[transition-state theory on optB88-vdW//r2SCAN+rVV10 (no better than guessing on published processes)] bare copper(111) versus amorphous SiO₂, OH coverage 4.1 nm⁻², initial uptake of tetrakis(ethylmethylamido)hafnium after the inhibitor acetylacetone (enol) (100 Pa; a full layer wherever it stays), precursor at 10 Pa (remark: r2SCAN+rVV10 missed its lab check on sticking probabilities; first steps on ideal surfaces, not a film's selectivity; one patch of a glass that a learned potential made; the slab has a lower form; this approach missed its lab check on selectivity; uptake on Cu(111) may be too high; uptake on SiO2 may be too high): log10 of the uptake rate on Cu(111) over that on SiO2 (150 °C) = 0.0, log10 of the uptake rate on Cu(111) over that on SiO2 (250 °C) = 0.0, log10 of the uptake rate on Cu(111) over that on SiO2 (350 °C) = -0.3